First-principles data

a free-standing (001) film of 2 cation layers cut from polar orthorhombic (Pca21) ZrO2, polar axis c, in-plane lattice relaxed, with areas as cut, bare, faces named by its polarization as cut / r2SCAN+rVV10 (remark: not checked against measurements; the film left that phase as it relaxed, and what it became depends on the search) / lower principal in-plane strain from the bulk's lattice (positive if tensile): -10.15 % / higher principal in-plane strain from the bulk's lattice (positive if tensile): 8.11 % / energy gained by relaxing the in-plane lattice: 479.9 meV per cation
freestanding (010)-oriented HfO2 thin film 4 cation layers thick, cut from the ferroelectric orthorhombic Pca2_1 phase, polar axis c, in-plane lattice relaxed, with areas as cut, bare / r2SCAN+rVV10 (remark: not checked against measurements) / lower principal in-plane strain from the bulk's lattice (positive if tensile): -0.98 % / higher principal in-plane strain from the bulk's lattice (positive if tensile): 1.78 % / energy gained by relaxing the in-plane lattice: 11.1 meV per cation
unsupported 6-cation-layer Hf0.5Zr0.5O2 (110) slab cleaved from the tetragonal P42/nmc phase, indexed on a 3.6 × 3.6 × 5.2 Å cell, Hf and Zr in alternate planes, in-plane lattice relaxed, with areas as cut, bare / r2SCAN+rVV10 (remark: not checked against measurements) / lower principal in-plane strain from the bulk's lattice (positive if tensile): -2.23 % / higher principal in-plane strain from the bulk's lattice (positive if tensile): -0.82 % / energy gained by relaxing the in-plane lattice: 24.5 meV per cation